{"formula": "polar orthorhombic hafnium oxide", "sg": "Pca2_1, no. 29", "case": "pair made of substitutional magnesium on the hafnium site and substitutional tantalum on the hafnium site, charge 0, spin 1/2, about C1 symmetry, nucleus: Hf with 7 O at 2.02 to 2.26 Å, 2.24 Å from the atom with the most spin", "xc": "HSE06", "remark": "this charge is never the stable one; the electron may be partly the host's own", "Voronoi atomic spin population ρ [electrons]": -0.010, "site-projected net spin of p character (PAW sphere) [electrons]": -0.001, "d-projected spin magnetization within the atom's PAW sphere [electrons]": -0.010}
{"formula": "zinc-blende silicon carbide", "case": "substitutional copper on the silicon site, 3C polytype, charge +1, spin 1, about C3v symmetry, nucleus: Cu with 4 C at 2.00 to 2.03 Å, part of the defect and with the most spin", "xc": "PBEsol on HSE06 geometries", "Voronoi atomic spin population ρ [electrons]": 0.399}
{"formula": "silicon (Si)", "case": "pair made of a substitutional platinum atom and a substitutional tellurium atom, charge +1, spin 1/2, about Cs symmetry, nucleus: Si with 4 Si at 2.35 to 2.37 Å, 3.88 Å from the atom with the most spin, mean of 2 alike", "xc": "r²SCAN on HSE06 geometries", "Voronoi atomic spin population ρ [electrons]": 0.042}
{"formula": "α-Al2O3", "sg": "R-3c", "case": "Mn on Al's site, charge 0, spin 2, about C1 symmetry, nucleus: Mn with 6 O at 1.88 to 2.08 Å, part of the defect and with the most spin", "xc": "PBEsol on HSE06 geometries", "Voronoi atomic spin population ρ [electrons]": 3.585}